Computed values

one N atom replacing one O atom in amorphous In-Ga-Zn oxide (In:Ga:Zn atomic ratio 5:1:6) (Fermi level at the conduction band minimum, against ½N2 and ½O2) was studied in HISS (remark: a learned potential made the glass; not checked against measurements, and a related check on crystals missed), where its σ of the defect formation energy E^f over all sampled sites for q = +1 equals 0.56 eV and its σ of the defect formation energy E^f over all sampled sites for q = -1 equals 0.32 eV.
MeOH adsorbed on α-cristobalite SiO2(101) with 2.4 OSiMe3 and 2.4 OH per nm² (coverage 0.61 per nm², intact) was studied in ωB97M-V//r2SCAN+rVV10 (remark: not checked against measurements; one of several forms of this termination), where its electronic adsorption energy ΔE_ads, exothermic negative equals -0.76 eV.
CHC(CH)O* + O* -> CHC(C)O* + OH* on Ru (10-15) was studied in optB88-vdW//rev-vdW-DF2 (remark: not checked against measurements), where its ΔrE for separately adsorbed species equals 0.20 eV.
Within rev-vdW-DF2, the reaction cyclo[C(CH3)(SiCl2)CHCHCHCH]* → (MeCp)* + SiCl2* on Si-terminated ZrSi2(021) (axes c < a < b) (remark: not checked against measurements) is found to have a ΔrE for separately adsorbed species of -0.54 eV.
the gas-phase electron-impact dissociative ionization YCl2I + e⁻ → I⁺ + YCl2 + 2e⁻ was studied in r2SCAN-D4//ωB97X-D3(BJ) (remark: not checked against measurements; includes a large, rough spin-orbit shift), where its thermochemical threshold at 0 K equals 14.26 eV.
Within HSE06 ΔSCF on r2SCAN+rVV10 geometries, a Cl atom (bonded to Si; Cl-Si 2.26 Å) of intact adsorbed Si2Cl6 on bare Si(100), with buckled dimers (p(2×2)) (coverage 0.85 per nm²) (remark: its lab check passed, but had no case like this; at best metastable, as a reacted form is lower) is found to have a Cl 2p3/2 BE (vs. E_vac of the adsorbate-free surface, one-point calibration to experiment) of 203.08 eV.
Within PBE0-D3(BJ), gaseous LaEt3 is found to have an interatomic distance between the central lanthanum atom and the carbon atom of the ligand of 2.468 Å, an intrinsic atomic orbital charge on the central La of 1.04 e and a net atomic charge of the central lanthanum atom by Bader partitioning of 1.80 e.
Within r²SCAN, silicon in an interstitial position (Si_i) in hafnium zirconate (space group Cmmm) is found to have a QTAIM charge of the Si atom with the defect in the +4 charge state of 3.29 e, a QTAIM charge of the Si atom with the defect in the +2 charge state of 2.10 e, a QTAIM charge of the Si atom with the defect in the -2 charge state of -0.14 e and a QTAIM charge of the Si atom with the defect in the -4 charge state of -1.37 e.
Within DD-PBE0 on HSE06 geometries, interstitial C in zinc-blende SiGe (space group F-43m) (an ordered alloy, charge +1, spin 1/2, about C2v symmetry, nucleus: Si with 1 C at 1.84 Å and 3 Ge at 2.38 to 2.52 Å, 1.84 Å from the atom with the most spin, mean of 2 alike) (remark: sensitive to the k-mesh) is found to have a Voronoi spin population of the atom of 0.016 electrons.
The removal of one surface atom as AlF3(g) on F-adsorbed Al(111) (θ = 21.8 F/nm², initially adsorbate-free surface) (0.83 nm² cell) was studied in RPBE//r2SCAN+rVV10 (remark: not checked against measurements; a rebuilt layer, which a real surface needn't reach; an upper bound), where its lowest removal energy found among the sites, with any ligands supplied by the surface equals 1.79 eV.
Within HSE06 on r2SCAN geometries, an O atom (bonded to 1 Ga and 2 Zn; 2.54 Å from the defect) at interstitial H (charge -1; as H on metal; nearest metals Zn at 1.7 Å, Zn at 1.7 Å, Ga at 2.2 Å, In at 2.8 Å and In at 3.0 Å) in amorphous form of InGaZnO4 (remark: such values missed their lab check; a learned potential made the glass; usually not the lowest form at this charge) is found to have an oxygen-17 quadrupolar coupling C_Q of 4.36 MHz.
Within PBEsol + non-self-consistent spin-orbit coupling on rescaled r2SCAN geometries, a free-standing 3.1 nm thick (111) film of Au (space group Fm-3m) (13 atomic layers, 300 K, current along [1-21]) (remark: not checked against measurements) is found to have a ballistic conductance per unit width at E − EF = -0.2 eV of 32.6 G₀/nm, a ballistic conductance per unit width at E − EF = -0.1 eV of 33.4 G₀/nm, a ballistic conductance per unit width at E − EF = +0.1 eV of 33.9 G₀/nm and a ballistic conductance per unit width at E − EF = +0.2 eV of 34.1 G₀/nm.
interstitial H near the strained-Si0.5Ge0.5/Si(001) interface (pseudomorphic) (1.4 Å into the Si0.5Ge0.5 from interface 1, bonded to 1 Ge + 1 Si at charge +1, bonded to 1 Si at charge -1) was studied in HSE (remark: one site in one model; its depth differs with its charge; this method missed its lab check; includes rebonding), where its offset ΔQ of the potential energy minima in the configuration coordinate diagram, +1/-1 equals 6.4 amu^½ Å.
Within ωB97X-D3(BJ), gaseous NbF5(CO)⁻ (doublet, anion of: carbonylpentafluoroniobium) is found to have a largest angle subtended at Nb by two F atoms of 175 °.
one Cl atom replacing one O atom in amorphous In-Ga-Zn oxide (In:Ga:Zn atomic ratio 4:2:3) (at an O site originally bonded to Ga at 1.89 Å, Ga at 1.92 Å, In at 2.29 Å, In at 2.30 Å) was studied in HISS (remark: a learned potential made the glass; not checked against measurements; one site in one model; includes a lasting rearrangement of the glass), where its (1+/1−) charge transition level below the CBM equals -0.72 eV.
Within HSE, AlN (wurtzite), In content 16.7% of cation sites (stress-free, one quasi-random Al40In8N48 cell, single domain) (remark: the same calculation in r2SCAN+rVV10 missed its lab check) is found to have a piezoelectric coefficient d33 of 5.1 pm/V, a piezoelectric coefficient d31 of -2.3 pm/V, a piezoelectric coefficient d15 of -3.4 pm/V and a d33,f (clamped film, along c) of 3.79 pm/V.
Within r2SCAN+rVV10//rev-vdW-DF2, CH3C(CH3)NH on the (111) surface of rhodium (remark: the same calculation in rev-vdW-DF2 missed its lab check; the slab's lower magnetic state isn't used) is found to have an adsorbate binding energy (negative = attractive) of -1.89 eV and a formation energy (gas-phase references: CH4, NH3, H2) of 1.63 eV.
Within binary-encounter-Bethe (BEB) theory on Hartree-Fock orbitals with an ωB97M-V threshold, gaseous SiF3O (name: trifluorosiloxy radical) (remark: not checked against measurements) is found to have an electron-impact TICS at 200 eV of 5.40 Å², an electron-impact TICS at 500 eV of 3.62 Å² and an electron-impact TICS at 1000 eV of 2.32 Å².
An In atom (neighbours O at 2.08, 2.11, 2.13, 2.17, 2.21 and 2.27 Å; nearest metal Ga at 2.89 Å) in amorphous multicomponent oxide with In, Ga and Zn cations in a mole ratio of 1:1:2 (defect-free, quenched sample 1) was studied in r²SCAN (remark: not checked against measurements; a learned potential made the glass), where its initial-state contribution to the In 1s binding energy shift from the average over In atoms in the defect-free film equals -0.66 eV.
a cluster of 4 In atoms on the bare monoclinic HfO2(-111) surface (lowest flat-lying form) was studied in r2SCAN+rVV10, where its shortest intracluster In–In distance equals 3.06 Å, its closest contact with a surface O atom equals 2.28 Å, its cluster charge by Bader (QTAIM) partitioning equals 0.70 e, its Hirshfeld net spin population N↑ − N↓ of the cluster equals 0.0 μ_B and its adhesion energy of the cluster to the support, without cluster relaxation energy (positive = attractive) equals 3.86 eV.
gaseous B(AsH3)⁻ (triplet, in loosely held pieces, anion of: (arsine)boron) was studied in ωB97X-D3(BJ), where its zero point energy (ZPE) equals 0.547 eV, its lowest harmonic vibrational wavenumber equals 182 1/cm and its highest vibrational frequency in the harmonic approximation equals 2209 1/cm.
Within r2SCAN-D4//ωB97X-D3(BJ), the gas-phase dissociation S(OH)(OEt) → S(OEt) + OH (remark: not checked against measurements) is found to have a bond dissociation energy (BDE) at 0 K of 2.99 eV.
Within r2SCAN+rVV10 with HSE06 band edges, gallium replacing antimony (Ga_Sb) in antimonselite (diantimony triselenide) (on the 4c site with 5 Se neighbours at a mean 2.84 Å, in the growth that favours it most, with chemical potentials relative to the elements of -1.02 eV for Ga and 0 eV for Sb) (remark: a lower state may be missing; not checked against measurements) is found to have a formation energy (charge -1, Fermi level at VBM) of 2.21 eV and a formation energy (charge -2, Fermi level at VBM) of 3.17 eV.
the aqueous conversion of [Cd(NH2OH)(H2O)5]²⁺ (octahedral, singlet, ligand bound by 1 amine N, protonated at O on N) to [Cd(NH2OH)(H2O)4]²⁺ (trigonal bipyramidal, singlet, ligand bound by 1 amine N, protonated at O on N) (balanced by liquid water; ligand, in any protonation state: hydroxylamine) was studied in ωB97M-V/SMD//B3LYP-D4 with no outer waters (remark: not checked against measurements), where its standard Gibbs energy difference (products − reactants) at 25 °C equals 11.5 kJ/mol.